reaction CH3OH* → CH3* + OH* on Ru(0001) precovered with 1.9 (MeCp) per nm², surface cell area 1.59 nm²
functional: RPBE//rev-vdW-DF2
activation barrier from the adsorbed reactant: 1.59 eV
reverse activation barrier from the separately adsorbed products: 2.15 eV
energy of the transition state relative to the gas-phase reactant: 1.66 eV

dissociation of SiH$_3$N(CH$_3$)$_2$* into SiH$_2$N(CH$_3$)$_2$* and H* on the Si-terminated C54 TiSi$_2$(111) surface precovered with 8.8 Br atoms/nm², surface cell area 1.36 nm²
functional: r²SCAN+rVV10//rev-vdW-DF2
remark: the same calculation in rev-vdW-DF2 missed its lab check on clean surfaces' barriers; the surface itself rearranges; an adsorbed state may be short-lived; it may split as it lands; the layer has a lower arrangement that the search missed; the search may have missed a lower arrangement of the layer; may include a further rebuilding of the surface; the layer is metastable
activation barrier from the adsorbed reactant: 1.54 eV

SiF$_2$CH$_3$* → CH$_3$* + SiF$_2$* on the Si-terminated HfSi(210) surface (b < c < a)
functional: RPBE//rev-vdW-DF2
activation barrier from the adsorbed reactant: 1.05 eV

reaction Hf(NH2)CpCl2* → HfCpCl2* + NH2* on Hf/N-terminated HfN(100)
functional: RPBE//rev-vdW-DF2
activation barrier from the adsorbed reactant: 0.85 eV